DFT results

Formula, Space group, System, Method, Remark, Result
MnHgTeO6, "P321, trigonal", -, r²SCAN+U, -, maximum atomic magnetic moment μ_max 2.76 μ_B; saturation magnetic polarisation J_s 0.33 T; ferromagnetic stabilization energy relative to the lowest competing magnetic order 7 meV per magnetic atom
Li2BaSrSb2, Pmc21, -, DFT-r2SCAN, -, magnetic moment per atom 0.00 μB per atom
ZrIr2Pt, P4/mmm, (110) surface, DFT-r2SCAN, -, surface energy γ 2.78 J/m^2
GaMn2O6, "Pnma, orthorhombic", -, DFT-r2SCAN, -, magnetic moment per atom 0.56 μB per atom
BeBa2SiO2N2, "C2, monoclinic", -, r²SCAN+rVV10, -, calculated density 5.48 g/cm3; energy relative to competing phases 51 meV/atom; cohesive energy per atom 5.72 eV/atom
Th4Al2N3, "P-3m1, trigonal", -, DFT-PBEsol, -, shear modulus μ 48 GPa; Young's modulus E 127 GPa
Bi4Sb2Te3, P-3m1, -, r²SCAN+D4, -, average volume per atom 34.2 Å3/atom
Al2ZnCu3Si5AsP12, "I-4, tetragonal", -, DFT-r2SCAN, -, average volume per atom 18.5 Å3/atom
neodymium indate perovskite, -, "(100) facet, against: InP", "band alignment (HSE06, as a correction to r²SCAN)", about 0.5 eV more on a face of like energy; 4f levels left out, HSE06 conduction band offset relative to InP 1.67 eV
Pb2Sc7N6, P-6m2, -, r²SCAN+rVV10, -, magnetic moment per atom 0.00 μB per atom
Bi8Ge3O18, "P1, triclinic", -, DFT-r2SCAN, -, average volume per atom 16.0 Å3/atom
ZnCa2O3, "Cmc2_1, orthorhombic", (100) facet, DFT-r2SCAN, -, surface energy γ 0.89 J/m^2
Cu4SrBaO4, "I-4m2, tetragonal", N_O, "r²SCAN, against HSE06's band edges", -, energy of the defect's acceptor level (E_VBM = 0) 1.23 eV; depth of the defect's deepest level from the nearer band edge 1.23 eV
AlO, P63/mmc, -, DFT-r2SCAN, -, shear modulus μ 47 GPa; Young's modulus E 115 GPa
Mg2Ir3Te6, P-31m, -, DFT-PBEsol, -, calculated density 8.98 g/cm3; energy relative to competing phases 138 meV/atom; DOS at the Fermi level 0.38 per eV per atom
Al3OsCo2, "P-3m1, trigonal", -, DFT-r2SCAN, -, bulk modulus B 206 GPa
Mg16O15, "Pmmm, orthorhombic", -, DFT-r2SCAN, -, theoretical energy band gap 0.00 eV
Bi2Hf2N, "I4/mmm, tetragonal", -, vdW-DF-cx, -, magnetic moment per atom 0.00 μB per atom
V4Ta4CrSr7O24, "Cmm2, orthorhombic", -, DFT-HSE06, -, calculated density 6.58 g/cm3; energy relative to competing phases 33 meV/atom
IrAl16Ga8In7O48, "P1, triclinic", -, DFT-HSE06, -, magnetic moment per atom 0.00 μB per atom
MnKS2, "C2/c, monoclinic", start: r²SCAN, G0W0 from r²SCAN, -, QP gap E_g from r2SCAN-based G0W0 1.80 eV; G0W0/r2SCAN lowest spin-allowed direct bandgap 1.80 eV; CBM exchange splitting ΔE_ex (G₀W₀/r²SCAN) 0.00 eV; energy separation between the spin-up and spin-down valence band maxima in single-shot GW starting from r2SCAN 0.00 eV
GaTlNaRbF6, "F-43m, cubic", (110) facet, DFT-r2SCAN, -, surface energy γ 0.44 J/m^2
Pt2NiSi6, "Immm, orthorhombic", "(051) facet, no spin", DFT-r2SCAN, -, WF 4.75 eV
Na4TiO4 (sodium orthotitanate), "Cmcm, orthorhombic", H_i, "the study of a defect (r²SCAN, against HSE06's band edges, with one trapped carrier's self-interaction removed)", -, ΔE_f of the defect at midgap under optimal growth conditions for its formation 0.62 eV
BeCaO2, "I-42d, tetragonal", -, DFT-r2SCAN, -, magnetic moment per atom 0.00 μB per atom
CuNa15Si16O16N16, "P1, triclinic", -, DFT-r2SCAN, -, ΔE_f -1.87 eV/atom
Cs2Cd2AsBr3, P-4m2, -, DFT-HSE06, -, theoretical minimum vertical gap between the valence and conduction bands 2.10 eV; theoretical electronic band gap E_g with SOC included 1.83 eV
LiCaLaWO6, P-1, -, DFT-r2SCAN, -, magnetic moment per atom 0.00 μB per atom
Ni2Rb2C6O15, "R-3c, rhombohedral", -, r²SCAN+U, -, calculated density 2.91 g/cm3; energy relative to competing phases 57 meV/atom
BeSiN2 (beryllium silicon nitride), "P-4m2, tetragonal", -, DFT-r2SCAN, -, ΔE_f -1.38 eV/atom
VBaCsO4, "Pnma, orthorhombic", -, DFT-r2SCAN, -, theoretical energy band gap 4.42 eV
HfY4N5, "P-3m1, trigonal", -, DFT-r2SCAN, -, theoretical energy band gap 0.00 eV